First-principles data

1. B4 C1 Y2 [Immm, orthorhombic]: DFT-r2SCAN shear modulus μ 133 GPa, modulus of elasticity 314 GPa
2. La2 O2 Te1 [I4/mmm, tetragonal], temperature: 300: DFT-r2SCAN κL along c at 300 K (r2SCAN-BTE) 4.24 W/mK
3. Ba1 Ga6 Ir1 [P4/mmm, tetragonal]: DFT-r2SCAN shear modulus μ 37 GPa, modulus of elasticity 96 GPa
4. BiSc4Te3 [R-3m]: r2SCAN, for the best-conducting or the mean polarisation (remark: above a zero of ε1 at 1.28 eV that is too damped to count) energy of the lowest-lying plasmon mode for the most conducting or the mean polarization 16.24 eV